| Compound | Case | Theory | Remark | P_⊥(mid-film)/P_⊥(bulk) [%] |
|---|---|---|---|---|
| a shorted capacitor of polar (Pca21) HfO2 (001) between W(110) electrodes | 8 cation planes thick, bcc W strained to fit the film, abrupt single-domain model, polarization counted from cubic fluorite, with 1/2 N added for each outermost cation at its top interface, polarized away from the top interface | r2SCAN+rVV10 | not checked against measurements | 105 |
| orthorhombic (Pca2_1) Hf0.5Zr0.5O2(001) ferroelectric capacitor with W(110) electrodes at zero bias | 8 cation planes thick, ordered alloy, bcc W strained to fit the film, single domain, polarization counted from cubic fluorite, with Ga in place of all the outermost cations and 1/2 O removed for each outermost cation at its top interface, polarized away from the top interface | r2SCAN+rVV10 | not checked against measurements; an interface reacted | 84 |
| shorted MIM capacitor with a wurtzite Al0.67Sc0.33N(0001) dielectric and Mo(110) electrodes | 8 cation planes thick, ordered alloy with zigzag chains of the rarer cation, bcc Mo strained to fit the film, abrupt single-domain model, with 1/3 N added for each outermost cation at its top interface, polarized away from the top interface | r2SCAN+rVV10 | not checked against measurements; an electrode reconstructed | 102 |
| a shorted capacitor of polar (Pca21) Hf0.5Zr0.5O2 (001) between Ti-ended TiN(111) electrodes | 8 cation planes thick, ordered alloy, rock-salt TiN strained to fit the film, abrupt single-domain model, polarization counted from cubic fluorite, with Ru in place of the metal of the electrode's first plane at its top interface, polarized away from the top interface | r2SCAN+rVV10 | not checked against measurements; the film became distorted at an interface | 82 |
| shorted MIM capacitor with a wurtzite Al0.86B0.14N(0001) dielectric and Cu(111) electrodes | thickness 8 cation planes, cation-ordered alloy (zigzag chains of the less abundant cation), fcc-Cu strained in plane to the ferroelectric, atomically sharp interfaces, monodomain | r2SCAN+rVV10 | not checked against measurements; the electrode is strained by up to 6.1% | 99 |
| orthorhombic (Pca2_1) HfO2(111) ferroelectric capacitor with Ru(0001) electrodes at zero bias | 6 cation planes thick, hcp Ru strained to fit the film, abrupt single-domain model, polarization counted from cubic fluorite, with 1 O added for each outermost cation at its top interface, polarized away from the top interface | r2SCAN+rVV10 | not checked against measurements | 75 |
| FE Hf0.5Zr0.5O2(111) (Pca2_1) between (111)-oriented iridium plates with no voltage across them | 6 cation planes thick, ordered alloy, fcc Ir strained to fit the film, abrupt single-domain model, polarization counted from cubic fluorite, with 1 O removed for each outermost cation at its top interface, polarized toward the top interface | r2SCAN+rVV10 | not checked against measurements | 74 |
| short-circuited SrMoO3(001)/wurtzite GaN(0001)/SrMoO3(001) capacitor with MoO2-terminated electrodes | single-domain ferroelectric 8 cation planes thick, misfit taken up by straining cubic perovskite SrMoO3, abrupt interfaces | r2SCAN+rVV10 | not checked against measurements; a band edge is near the Fermi level in r2SCAN+rVV10, so carriers may spill into the film | 98 |
| ferroelectric orthorhombic (Pca2_1) Hf0.5Zr0.5O2(001) sandwiched between short-circuited Si-terminated CoSi2(001) electrodes | 8 cation planes thick, ordered alloy, fluorite-type CoSi2 strained to fit the film, abrupt single-domain model, polarization counted from cubic fluorite, with 1/2 O removed and 1/2 N added for each outermost cation at its top interface, polarized toward the top interface | r2SCAN+rVV10 | not checked against measurements; the electrode is strained by up to 5.1% | 107 |
| FE Hf0.5Zr0.5O2(111) (Pca2_1) between (111)-oriented rhodium plates with no voltage across them | 6 cation planes thick, ordered alloy, fcc Rh strained to fit the film, abrupt single-domain model, polarization counted from cubic fluorite, with 1/2 O added for each outermost cation at its top interface, polarized toward the top interface | r2SCAN+rVV10 | not checked against measurements | 128 |
| shorted capacitor of tetragonal (P4mm) PbTiO3 (001) on SrO-ended SrRuO3(001) and under Pt(001) | 17 cation planes terminated by TiO2, cubic perovskite SrRuO3 and fcc Pt electrodes strained to the film, abrupt, single domain, P pointing away from the top electrode | r2SCAN+rVV10 | not checked against measurements; carriers spilled into the film in r2SCAN+rVV10, so barriers and fields reflect a pinned band edge, not the interface | 80 |
| RuAl(110)/FE-Hf0.5Zr0.5O2(001) (Pca2_1)/RuAl(110) junction at zero bias (short circuit) | 8 cation planes, ordered alloy, strained CsCl-type RuAl (film lattice), abrupt monodomain, P vs cubic fluorite, +1/2 O per outermost cation at the top interface, P away from the top interface | r2SCAN+rVV10 | not checked against measurements | 100 |
| shorted MIM capacitor with a wurtzite Al0.67Sc0.33N(0001) dielectric and Pt(111) electrodes | t = 8 cation planes, chain-ordered alloy with zigzag chains of the less abundant cation, fcc Pt lattice-matched to the film by strain, abrupt single-domain model, top interface with a complete Hf layer in place of the film's outermost cations, P away from the top interface | r2SCAN+rVV10 | not checked against measurements | 96 |
| FE Hf0.5Zr0.5O2(111) (Pca2_1) between (111)-oriented platinum plates with no voltage across them | 6 cation planes thick, ordered alloy, fcc Pt strained to fit the film, abrupt single-domain model, polarization counted from cubic fluorite, with Ta in place of all the outermost cations and 1/2 O added for each outermost cation at its top interface, polarized away from the top interface | r2SCAN+rVV10 | not checked against measurements; an electrode reconstructed | 114 |